DFT results

## TaTiW6 [Cmmm, orthorhombic]
DFT (r2SCAN) results
E_form: -0.06 eV atom⁻¹

## Y4Al2O [I4/mmm, tetragonal]
MACE-MPA-0 (machine-learned potential) results
E_form: -1.06 eV atom⁻¹

## Hg2PbGeP4 [I-4, tetragonal]
WC results
E_form: 0.10 eV atom⁻¹

## CdMg2Se3 [Immm, orthorhombic]
vdW-DF2 results
E_form: -1.07 eV atom⁻¹

## Mg2CdSnTe4 [P2/m, monoclinic]
DFT-PBEsol results
E_form: -0.53 eV atom⁻¹

## HfRu2Si2 [I4/mmm, tetragonal]
RPA@r²SCAN results
E_form: -0.66 eV atom⁻¹

## MgSiSb2 [I-42d]
SevenNet-l3i5 (machine-learned potential) results
E_form: -0.04 eV atom⁻¹

## Mg2WAu3 [P4/mmm]
r²SCAN+D3(BJ) results
E_form: -0.15 eV atom⁻¹